{"formula": "GaN (gallium mononitride)", "case": "Li_Ga center, charge -2, C3v symmetry, local vibrational mode: the 2nd highest of 7, mostly of atoms other than the defect's Li", "xc": "HSE06 at r²SCAN's lattice", "remark": "may lie within the host's longitudinal optical band", "harmonic vibrational frequency [cm^-1]": 753}
{"formula": "(0001)-oriented β-Si₃N₄ with 6.0 NH₂ and 6.0 NH surface species per nm²", "case": "band of the rock of NH2 bonded to Hf and Si (mixed with the twist of NH2 bonded to Hf and Si; one mode per cell) at the reacting site after the step N-H* + HfI4 → N-HfI3* + HI, supercell cross-section 1.5 nm²", "xc": "DFT-PBEsol", "remark": "such values missed their lab check in r2SCAN+rVV10; the product may have lower forms; less sure, as it couples to atoms that were held", "harmonic frequency [cm^-1]": 682}
{"formula": "MgO(111) hydroxylated to 13.1 bridging OH per nm²", "case": "band of the antisymmetric deformation of CH3 bonded to N (12 modes per cell) at the reacting site after the step O-H* + Hf(NMe2)4 → O-Hf(NMe2)3* + HNMe2, supercell cross-section 0.9 nm²", "xc": "DFT-PBEsol", "remark": "such values missed their lab check in r2SCAN+rVV10; the product may have lower forms", "intensity-weighted band centre (harmonic) [cm^-1]": 1410}
{"formula": "cubic yttrium sesquioxide", "case": "N_O–V_Y complex, charge -3, C1 symmetry, local vibrational mode: the only one found about its light atoms", "xc": "HSE06 at r²SCAN's lattice", "remark": "its lab check passed, but had no case like this; may lie within the host's longitudinal optical band", "harmonic vibrational frequency [cm^-1]": 629}